Computed values

1. TiN/o-Hf0.5Zr0.5O2/TiN stack in short circuit ((001)-oriented Pca2_1 film, Ti-terminated (111) electrodes), 8 cation planes thick, ordered alloy, rock-salt TiN strained to fit the film, abrupt single-domain model, polarization counted from cubic fluorite, with W in place of all the outermost cations and 1 O added for each outermost cation at its top interface, polarized away from the top interface: LDA on r2SCAN+rVV10 geometries (remark: not checked against measurements; the film became distorted at an interface) out-of-plane internal field E_int in the film (positive if parallel to the polarization) -9.4 MV/cm
2. Si (silicon), defect pair of a substitutional tin impurity and cobalt in an interstitial position (Sn_Si–Co_i), charge +1, spin 1, about C2v symmetry, nucleus: Si with 4 Si at 2.35 to 2.36 Å, 4.48 Å from the atom with the most spin, mean of 2 alike: HSE06 (remark: the isotropic part lacks core polarization) ²⁹Si isotropic hyperfine coupling constant -3.59 MHz, anisotropic part b of the silicon-29 hyperfine interaction (where A∥ = a + 2b) -0.44 MHz
3. RhF6* → RhF5* + F* on Al/Rh-terminated RhAl(110) with 3.0 preadsorbed CH3CH(CH2)CH3 per nm², lateral cell area: 1.01 nm²: r2SCAN+rVV10//rev-vdW-DF2 (remark: the same calculation in rev-vdW-DF2 missed its lab check on clean surfaces' barriers; further bonds break past the saddle) apparent activation barrier, referenced to the gas-phase reactant -8.52 eV
4. otherwise bare GaAs(110), reaction Ga(C2H5)2* → GaC2H5* + H* + C2H4(g) (β-hydride elimination; the group's β H atom goes to a surface Ga atom that is three or more bonds from its site) at two bonded surface atoms (Ga-H and As-Ga(C2H5)2), lateral cell area of 1.35 nm²: RPBE//r2SCAN+rVV10 (remark: not checked against measurements) reaction energy including product desorption 0.80 eV, reaction energy with products still adsorbed 0.77 eV, product desorption energy 0.03 eV
5. adsorbate-free Pd(111), C atom (in C6H14NSi; bonded to 3 H and C; one of 4 alike) of reacted SiH3(NiPr2) (split into C6H14NSi (on Pd) and 3 × H (on Pd)), coverage = 0.95/nm2: r2SCAN ΔSCF on r2SCAN+rVV10 geometries (remark: not checked against measurements; other products may be lower) C 1s XPS shift, initial-state part (ref. C bonded to 3 H and 1 C in SiH3(NiPr2) gas, Φ of adsorbate-free surface added) 1.04 eV
6. reaction Cu(hfac)(cod)* → Cu(CF3C(O)CC(CF3)O)(cod)* + H* on Al/Cu-terminated η2-CuAl(001) (axes b < c < a), cod: 1,5-cyclooctadiene, hfac: hexafluoroacetylacetonate: rev-vdW-DF2 (remark: this method puts whole depositions too far uphill; an adsorbed state has a lower form, perhaps behind a barrier) ΔrE for separately adsorbed species 0.80 eV
7. low-cristobalite SiO2(101) (single-silanol coverage: 4.9 nm⁻²), band of the O-H stretch of weakly hydrogen-bonded OH bonded to Si (the higher in wavenumber of 2 such; one mode per cell) at the reacting site after the step O-H* + MoCl5 → O-MoCl4* + HCl, A_cell = 1.6 nm²: rev-vdW-DF2 (remark: such values missed their lab check in r2SCAN+rVV10; the product may have lower forms) ν̃_harm 3592 1/cm
8. t-HfO2 (space group P42/nmc) co-doped with 3.12% La and 3.12% Y on cation sites plus 1.56% compensating V_O per O site, fully relaxed, single Hf30LaYO63 SQS: PBEsol (remark: the same calculation in r2SCAN+rVV10 missed its lab check; the tetragonal cell is distorted, and is tetragonal only on average) mean strain-clamped static permittivity, electronic plus ionic 31.2, smallest principal component of the clamped static dielectric tensor 22.9, intermediate principal low-frequency dielectric constant at constant strain, ionic plus electronic 33.8, highest principal static k value at fixed strain 36.9
9. Ir(111), with a quarter layer of O in fcc hollows (2×2), surface Ir atom (bonded to H and 9 Ir, and to Al of the adsorbate; 1.2 Å below the adsorbate-free surface's top heavy atom; one of 2 alike) beside reacted AlH3(NMe3) (split into C3H11AlN (on Ir and O) and H (on Ir)), coverage 0.98 per nm²: PBEsol ΔSCF on r2SCAN+rVV10 geometries (remark: its lab check passed, but had no case like this; other products may be lower) Ir 4f7/2 binding energy (referenced to the Fermi level, calibrated to one measured line) 60.74 eV, Ir 4f7/2 CLS relative to the substrate component -0.07 eV
10. T-phase CdI2 homobilayer with parallel AA stacking, stacking listed bottom to top, anions in uppercase: optB86b-vdW (remark: not checked against measurements) interlayer shear mode of rigid layers 12.0 1/cm, wavenumber of the rigid-layer breathing mode 22.4 1/cm
11. In2O3 (amorphous), O atom (bonded to 3 In; 3.97 Å from the defect) at interstitial H (charge -1; as a hydroxyl; nearest metals In at 2.6 Å, In at 2.7 Å, In at 2.8 Å, In at 2.8 Å and In at 2.9 Å): r2SCAN (remark: not checked against measurements; a learned potential made the glass; metals trap two of the electrons, and in HSE06 such forms are almost never as stable as charge +1; includes a lasting rearrangement of the glass; without the cell's charged background, about 0.2 eV higher per unit of positive charge; with the core hole its sign may differ) initial-state chemical shift of the O 1s binding energy from its mean in the defect-free film -0.54 eV, ΔEB(O 1s, initial state) with respect to the same site in the defect-free cell -0.14 eV
12. P at the Σ11 (113)[1-10] STGB in bcc Mo, one solute per 0.99 nm² of boundary area: r2SCAN (remark: only its sign was checked against measurements) solute-induced change in the work of separation per solute atom in the Rice-Wang model, lowest-energy site on either fracture surface (negative = embrittling) -0.84 eV, solute-induced change in work of separation, with the solute at its most stable site on either fracture surface -0.14 J m⁻²
13. gallium zinc oxide (amorphous, 1 Ga per 1 Zn), O atom (bonded to 2 Ga and 1 Zn; 2.68 Å from the defect) at an O vacancy (charge 0; the missing O was bonded to 3 Ga; nearest metals Ga at 1.5 Å, Ga at 1.9 Å, Ga at 2.1 Å, Zn at 3.2 Å and Zn at 3.6 Å): LAK on r2SCAN geometries (remark: such values missed their lab check; a learned potential made the glass; includes a lasting rearrangement of the glass) oxygen-17 quadrupolar coupling C_Q 5.78 MHz
14. hydrogen transfer from adsorbed HCO to the Si-terminated HfSi(210) surface (b < c < a setting) to form adsorbed CO: harmonic transition-state theory on rev-vdW-DF2 (remark: this method missed its lab check on barriers) log10(kf/s⁻¹) at 200 °C 7.9, log10(kf/s⁻¹) at 300 °C 8.9, log10(kf/s⁻¹) at 400 °C 9.6, log10 of the reverse rate coefficient in s⁻¹ per surface site at 300 °C, for unit coverages of the reacting species 9.6
15. bare Pt(111) substrate, ordered monolayer of the phosphonic acid C18H39O3P (R-PO(OH)2 → RPO3* + H2, R = octadecyl), grafting density 4.28 molecules/nm², 2 per simulation cell: optB88-vdW on rev-vdW-DF2 geometries (remark: this kind of calculation missed its lab check; such changes were mostly too negative; noisy by about 0.05 eV) coating-induced work function change -1.47 eV
16. rock salt-type GaN:Be,Hf (4.17% Be, 4.17% Hf, relative to all cations), fully relaxed, single Ga44Be2Hf2N48 SQS: HSE06 on r2SCAN+rVV10 geometries (remark: not checked against measurements) ΔEv relative to wurtzite (anion alignment) 0.14 eV, CBM relative to wurtzite CBM (aligned at the anions) -1.09 eV
17. solution-phase (water) cleavage of the Si–C bond in the SiC or SiCO model cluster Si(OH)F2–CH2SiH3 by two HF, associative route in 1 M pre-associated etchant with 3 extra explicit solvent waters: ωB97M-V/SMD//B3LYP-D4 (remark: this method missed its lab check) ΔG(separated reactants → reactant complex) at 25 °C 30.6 kJ mol⁻¹, Gibbs free energy of the first transition state (Si-F bond formation and 4 H transfers) relative to the separated reactants at 25 °C 44.7 kJ mol⁻¹, Gibbs energy change from the separated reactants to the first intermediate (adduct) at 25 °C 21.9 kJ mol⁻¹, free energy of the second transition state (Si–F bond formation and hydrogen transfer) with respect to the isolated reactants at 25 °C 47.2 kJ mol⁻¹, G_rel of intermediate 2 (adduct, 25 °C, reference: reactants at infinite separation) 31.4 kJ mol⁻¹, Gibbs energy of the third transition state relative to the separated reactants (Si-C breaks and 3 H transfers, 25 °C) 132.7 kJ/mol
18. otherwise clean Ge(001)-(2×1) surface, reaction SnH2* → Sn* + H2(g) (elimination from an adsorbed fragment; the group's H leaves with one of its own H atoms) bridging the two atoms of one dimer (Ge and Ge), lateral cell area of 2.56 nm²: r2SCAN+rVV10 (remark: the surface rearranged as it relaxed) transition-state interatomic distance of the H–H bond made in the reaction 1.12 Å, transition-state interatomic distance of the Sn–H bond broken in the reaction, smaller of two values 1.90 Å, transition-state interatomic distance of the Sn–H bond broken in the reaction, larger of two values 2.04 Å, lower bound on the size of the imaginary frequency along the reaction coordinate at the TS 1106 1/cm
19. reaction iPr-dad* → CH3CH(CH3)NCHCNCH(CH3)CH3* + H* on Co/Si-terminated CoSi2(110), iPr-dad: 1,4-diisopropyl-1,4-diazabutadiene: r2SCAN+rVV10//rev-vdW-DF2 (remark: the same calculation in rev-vdW-DF2 missed its lab check) energy barrier for the surface reaction from the adsorbed initial state 0.60 eV, apparent activation barrier, referenced to the gas-phase reactant -2.52 eV
20. gas-phase dissociative ionization e⁻ + VH(vinyl)3 → V(vinyl)3⁺ (rearranged) + H + 2 e⁻: CCSD(T)//ωB97X-D3(BJ) (remark: not checked against measurements; some of this molecule's thresholds have a large triples correction) thermodynamic threshold energy at 0 K 8.44 eV
21. AlN (aluminum nitride), defect pair of calcium substituting for aluminum and the aluminum vacancy (CaAl–VAl), total magnetic moment 0 μB for q = 0 and 1 μB for q = -1: r2SCAN (remark: a lower electronic state was found; the spin is unsure; such barriers missed their lab check, and real ones can be far lower) classical barrier for electron capture at charge state 0 (configuration-coordinate diagram) 1.88 eV, nonradiative electron capture barrier in the Marcus approximation, charge state 0 before capture 1.73 eV, classical hole-capture energy barrier from the crossing of the configuration-coordinate curves, initial charge -1 0.26 eV, Marcus-theory energy barrier to hole capture, initial charge -1 0.07 eV
22. indium zinc oxide (amorphous, 1 In per 5 Zn), In atom (bonded to 5 O; 3.17 Å from the defect) at interstitial H (charge +1; as a hydroxyl; nearest metals Zn at 2.3 Å, Zn at 2.4 Å, Zn at 2.5 Å, Zn at 2.6 Å and Zn at 3.1 Å): HSE06 on r2SCAN geometries (remark: such values missed their lab check, which had only other elements; a learned potential made the glass) ¹¹⁵In quadrupole coupling C_Q (eQV_zz/h) -184 MHz
23. adsorbate-free Ta(110), C atom (bonded to H and 2 O, and to Ta of the surface) of intact adsorbed HCOOH, coverage = 0.81/nm2: PBEsol ΔSCF on r2SCAN+rVV10 geometries C 1s binding energy (referenced to the Fermi level, calibrated to one measured line) 287.06 eV
24. m-zirconia, defect pair of tantalum substituting for zirconium and a native oxygen interstitial (Ta_Zr–O_i), charge 0, spin 1/2, about C1 symmetry, nucleus: Ta with 7 O at 1.94 to 2.31 Å, part of the defect, 3.73 Å from the atom with the most spin: DD-PBE0 on HSE06 geometries (remark: this charge is never the stable one) Voronoi atomic spin population ρ -0.001 electrons
25. GaP (gallium phosphide), antimony substituting for gallium (SbGa), charge -1, spin 1/2, about C3v symmetry, nucleus: Ga with 4 P at 2.36 Å, 8.34 Å from the atom with the most spin, mean of 3 alike: HSE06 Voronoi atomic spin population ρ 0.005 electrons, s-projected spin magnetization within the atom's PAW sphere 0.002 electrons, atomic p spin population ρp (PAW sphere) 0.003 electrons
26. aqueous cleavage of the Si-O bond of SiF-O at a bridgehead of the cage Si(OSiH2O)3SiH (a cluster model of SiO2) by HF, 3 additional explicit water molecules, 1 M etchant, associative mechanism: ωB97M-V/SMD//B3LYP-D4 (remark: this method missed its lab check) ΔG(separated reactants → reactant complex) at 25 °C 34.1 kJ mol⁻¹, G(TS1) − G(separated reactants) for Si–F bond formation with H transfer at 25 °C 55.7 kJ mol⁻¹, Gibbs energy change from the separated reactants to the first intermediate (adduct) at 25 °C 36.3 kJ mol⁻¹, G_rel of intermediate 2 (adduct, 25 °C, reference: reactants at infinite separation) 38.2 kJ mol⁻¹, free energy of the third transition state (Si-O bond breaking) with respect to the isolated reactants at 25 °C 39.0 kJ mol⁻¹, Gibbs free energy change from the separated reactants to the product complex at 25 °C 11.3 kJ mol⁻¹
27. wurtzite ZnO(10-10) fluorinated to 11.9 F/nm², F atom (bonded to 3 Zn of the surface) of reacted HF (split into F (on Zn) and H (on O)), coverage = 0.75/nm2: PBEsol ΔSCF on r2SCAN+rVV10 geometries (remark: not checked against measurements; the surface is metastable, as it has a lower form; other products may be lower) F 1s core-electron binding energy shift (ΔCEBE) relative to F bound to H in an isolated HF molecule -2.98 eV
28. (0001) face of beta-Si3N4 carrying 6.0 NH2 and 6.0 NH groups per square nanometer, etch step (*N)2(*NH)GeF + HCl(g) → (*N)2GeClF···*NH2 (HCl adding across the Ge-N back bond (to *NH); Ge in place of the reacting Si atom), 1.50 nm² slab model: HSE06-D3(BJ)//r2SCAN+rVV10 with a CCSD(T) cluster correction (remark: not checked against measurements; a proton is already shared or passed in the adsorbed state) E_ads = E(surface + reactant) − E(surface) − E(reactant) -0.94 eV
29. CoCp2 adsorbed on bare Ni(111), adsorbed as the whole molecule, 1.20 per square nanometre: r2SCAN+rVV10 (remark: partly dissociated, with a bond stretched by over 18%) Q_Bader(adsorbate), net -0.36 e, adsorption-induced work function change -1.23 eV, absolute net spin population of the adsorbate from Hirshfeld analysis 1.99 Bohr magnetons
30. amorphous In-Ga-Zn oxide (In:Ga:Zn = 1:4:1), O atom (bonded to 2 Ga and 1 Zn; 3.94 Å from the defect) at an O vacancy holding one H (charge -1; as H on metal; the missing O was bonded to 1 In and 2 Ga; nearest metals In at 1.7 Å, Ga at 1.9 Å, Ga at 1.9 Å, Ga at 3.2 Å and Ga at 3.6 Å): LAK on r2SCAN geometries (remark: such values missed their lab check; a learned potential made the glass; metals trap two of the electrons, and in HSE06 such forms are almost never as stable as charge +1; the sign means little, as η is near 1) oxygen-17 quadrupolar coupling C_Q -4.59 MHz
31. reaction Pt(CH2CHCH2)2* → Pt(CH2CHCH2)* + CH2CHCH2* on Si-terminated PtSi(011) (axes b < a < c) precovered with 5.7 I per nm², lateral cell area: 1.58 nm²: harmonic transition-state theory on r2SCAN+rVV10//rev-vdW-DF2 (remark: the same calculation in rev-vdW-DF2 missed its lab check on clean surfaces' barriers; the surface itself rearranges; the layer rearranges into a higher form than its reference, and a lower one may exist; an adsorbed state may be short-lived; may be too fast, as any rise to the separated fragments isn't counted) log10(kf/s⁻¹) at 200 °C 10.5, log10(kf/s⁻¹) at 300 °C 11.0, log10(kf/s⁻¹) at 400 °C 11.4
32. Pbcn-ZrO2 containing 6.25 at.% La (cation basis) and 3.12 at.% Cl (anion basis), fully relaxed, single Zr30La2O62Cl2 SQS: r2SCAN+rVV10 effective coordination number of Cl 3.7, average bond distance of Cl to its bonded neighbors 2.641 Å